First-principles data

optB88-vdW//r²SCAN+rVV10 run on clean Mo(110), (ethylcyclopentadienyl)(pyrrolyl)ruthenium adsorbed, 1.12 nm² supercell (remark: not checked against measurements; the adsorbed molecule has a nearly broken bond) finished: molecular adsorption energy (negative if bound) = -4.12 eV
HSE06-D3(BJ)//r²SCAN+rVV10 run on amorphous Si3N4 with 4.3 NH2 and 4.3 NH per nm², MoO2Cl2 adsorbed on a full inhibitor layer of pivalic acid (bound by tBuCOOH + NH2* → C5H9O2* + NH3; 3.4 per nm²), 1.16 nm² cell (remark: not checked against measurements; one patch of a glass that a learned potential made; the slab has a lower form) finished: molecular adsorption energy (negative if bound) = -0.40 eV
r²SCAN+rVV10 run on amorphous SiO₂ with 4.1×10¹⁴ OH/cm², bis(tert-butylimido)bis(dimethylamido)molybdenum adsorbed on a full inhibitor layer of butylphosphonic acid (bound by BuPO3H2 + OH* → PC4H10O3* + H2O; 3.4 per nm²), less one molecule per cell,, 1.45 nm² supercell (remark: not checked against measurements; one patch of a glass that a learned potential made; the slab has a lower form) finished: molecular adsorption energy (negative if bound) = -1.00 eV
r²SCAN+rVV10 run on amorphous Al2O3 with 7.2 OH per nm², MoO2Cl2 adsorbed on a full inhibitor layer of hexanethiol (bound by HexSH + OH* → C6H13S* + H2O; 4.5 per nm²), 1.11 nm² cell (remark: not checked against measurements; includes a rearrangement of the surface; one patch of a glass that a learned potential made; the slab has a lower form) finished: molecular adsorption energy (negative if bound) = -0.52 eV
optB88-vdW//r²SCAN+rVV10 run on bare W(110), (cyclopentadienyl)tris(dimethylamido)hafnium adsorbed on a full inhibitor layer of benzaldehyde (bound by benzaldehyde → C7H5O* + ½ H2; 2.0 per nm²), less one molecule per cell,, 1.48 nm² cell (remark: not checked against measurements) finished: molecular adsorption energy (negative if bound) = -1.97 eV
optB88-vdW//r²SCAN+rVV10 run on TiN(111), with a full layer of O in the places of the next N, and H on one O in three, bis(cyclopentadienyl)dihydridomolybdenum adsorbed, 0.93 nm² cell (remark: not checked against measurements) finished: molecular adsorption energy (negative if bound) = -1.17 eV
optB88-vdW//r²SCAN+rVV10 run on clean Pt(111), HfCl4 adsorbed on a full inhibitor layer of trimethoxy(propyl)silane (bound by Si(nPr)(OMe)3 → SiC6H15O3* + ½ H2; 1.8 per nm²), less one molecule per cell,, 1.67 nm² supercell (remark: not checked against measurements) finished: molecular adsorption energy (negative if bound) = -2.26 eV
r²SCAN+rVV10 run on dimerized Si(100)-(2×1) surface saturated with one H atom per dimer atom, AsH3 adsorbed, 1.18 nm² supercell (remark: not checked against measurements) finished: molecular adsorption energy (negative if bound) = -0.20 eV
rev-vdW-DF2//r²SCAN+rVV10 run on clean Ru(0001), dicarbonyl(cyclopentadienyl)(ethyl)ruthenium adsorbed on a full inhibitor layer of acetic acid (bound by AcOH → C2H3O2* + ½ H2; 7.6 per nm²), less one molecule per cell,, 1.57 nm² supercell (remark: not checked against measurements) finished: molecular adsorption energy (negative if bound) = -0.43 eV
ωB97M-V//r²SCAN+rVV10 run on amorphous HfO₂ with 6.7×10¹⁴ OH/cm², HfCl4 adsorbed on a full inhibitor layer of acetic acid (bound by AcOH + OH* → C2H3O2* + H2O; 6.7 per nm²), 1.19 nm² supercell (remark: not checked against measurements; one patch of a glass that a learned potential made) finished: molecular adsorption energy (negative if bound) = -1.66 eV
HSE06-D3(BJ)//r²SCAN+rVV10 run on amorphous WO₃ with 4.1 OH/nm² (model of the native oxide on W), (dimethylamino)trimethylsilane adsorbed, 1.46 nm² supercell (remark: not checked against measurements; one patch of a glass that a learned potential made) finished: molecular adsorption energy (negative if bound) = -0.64 eV
ωB97M-V//r²SCAN+rVV10 run on a-Si₂N₂O (NH₂: 1.7 nm⁻², OH: 3.4 nm⁻², NH: 3.4 nm⁻²), AsH3 adsorbed, 1.18 nm² supercell (remark: not checked against measurements; one patch of a glass that a learned potential made; the slab has a lower form) finished: molecular adsorption energy (negative if bound) = -0.35 eV
optB88-vdW//r²SCAN+rVV10 run on clean Cu(111), HfCl4 adsorbed on a full inhibitor layer of 1-hexyne (bound by BuCCH → C6H9* + ½ H2; 6.1 per nm²), 1.48 nm² supercell (remark: not checked against measurements) finished: molecular adsorption energy (negative if bound) = -0.43 eV
optB88-vdW//r²SCAN+rVV10 run on bare C54-TiSi2(001), tetrakis(dimethylamido)hafnium adsorbed on a full inhibitor layer of bis(dimethylamino)dimethylsilane (bound by SiMe2(NMe2)2 → SiC4H12N* + C2H6N*; 1.3 per nm²), 1.57 nm² cell (remark: not checked against measurements; the slab has a lower form) finished: molecular adsorption energy (negative if bound) = -0.89 eV
rev-vdW-DF2//r²SCAN+rVV10 run on bare NiAl(110), MoCl5 adsorbed on a full inhibitor layer of aniline (bound by aniline → C6H6N* + ½ H2; 4.3 per nm²), less one molecule per cell,, 0.92 nm² cell (remark: not checked against measurements; the inhibitors move aside, over an unknown barrier) finished: molecular adsorption energy (negative if bound) = -2.07 eV